Calculated properties

| formula | symmetry | system | theory | remark | result |
|---|---|---|---|---|---|
| RuSi | Pm-3m | randomly placed Si vacancies, 2.8 per 100 lattice sites, or 6% of the Si sites | PBEsol | - | closest Si···Si contact 2.82 Å; shortest Si–Ru distance 2.39 Å; closest Ru···Ru contact 2.84 Å |
| molybdenum (Mo) | Im3̄m | silicon atoms randomly occupying molybdenum lattice sites, 12.0 defects per 100 lattice sites | PBEsol | - | closest Si···Si contact 2.67 Å; shortest Si–Mo distance 2.59 Å; closest Mo···Mo contact 2.58 Å |
| trichromium silicide (Cr₃Si) | Pm3̄n | antisite mixing between the sublattices, degree of long-range order η = 0.75, 1 for perfect order, 0 for a random alloy | PBEsol | - | closest Si···Si contact 2.44 Å; shortest Si–Cr distance 2.24 Å; closest Cr···Cr contact 2.17 Å |
| Mo3Si | Pm-3n | antisite disorder, long-range order parameter 0.75, where 1 is ordered and 0 random | PBEsol | - | closest Si···Si contact 2.52 Å; shortest Si–Mo distance 2.37 Å; closest Mo···Mo contact 2.39 Å |
| platinum monosilicide (PtSi) | Pnma | platinum atoms randomly occupying silicon lattice sites, 12.0 defects per 100 lattice sites, i.e. 24% of the Si sublattice | PBEsol | the perfect host distorts too; the lattice partly rebuilt itself on relaxing; a cell changed shape, which a film might not allow | closest Si···Si contact 2.61 Å; shortest Si–Pt distance 2.28 Å; closest Pt···Pt contact 2.55 Å |
| dihafnium silicide (Hf₂Si) | I4/mcm | Si lattice sites left vacant at random, 6.2 defects per 100 lattice sites, i.e. 19% of the Si sublattice | PBEsol | - | closest Si···Si contact 2.49 Å; shortest Si–Hf distance 2.70 Å; closest Hf···Hf contact 2.82 Å |
| nickel monosilicide (NiSi) | Pnma | nickel atoms randomly occupying silicon lattice sites, 6.2 defects per 100 lattice sites, i.e. 12% of the Si sublattice | PBEsol | many defects may have changed form on relaxing; a cell changed shape, which a film might not allow; not fully relaxed | closest Si···Si contact 2.38 Å; shortest Si–Ni distance 2.13 Å; closest Ni···Ni contact 2.25 Å |
| dipalladium silicide (Pd₂Si) | P6̄2m | Pd lattice sites left vacant at random, 12.2 defects per 100 lattice sites, i.e. 18% of the Pd sublattice | PBEsol | a cell changed shape, which a film might not allow | closest Si···Si contact 2.47 Å; shortest Si–Pd distance 2.29 Å; closest Pd···Pd contact 2.69 Å |
| cobalt metal (Co) | P6₃/mmc | silicon atoms randomly occupying cobalt lattice sites, 6.2 for every 100 sites of the host lattice, starting from ferromagnetic order | PBEsol | - | closest Si···Si contact 2.54 Å; shortest Si–Co distance 2.35 Å; closest Co···Co contact 2.37 Å |
| Rh2Si | Pnma | randomly placed Rh atoms on Si sites, 6.2 per 100 lattice sites, or 19% of the Si sites | PBEsol | the perfect host distorts too | closest Si···Si contact 3.22 Å; shortest Si–Rh distance 2.35 Å; closest Rh···Rh contact 2.48 Å |
| trivanadium silicide (V₃Si) | Pm3̄n | antisite mixing between the sublattices, degree of long-range order η = 0.75, 1 for perfect order, 0 for a random alloy | PBEsol | - | closest Si···Si contact 2.36 Å; shortest Si–V distance 2.34 Å; closest V···V contact 2.26 Å |
| W2N | I41/amd | randomly placed Si atoms on W sites, 6.2 per 100 lattice sites, or 9% of the W sites | PBEsol | many defects may have changed form on relaxing | closest Si···Si contact 2.31 Å; shortest Si–N distance 1.75 Å; shortest Si–W distance 2.41 Å; closest N···N contact 2.43 Å; shortest N–W distance 2.02 Å; closest W···W contact 2.60 Å |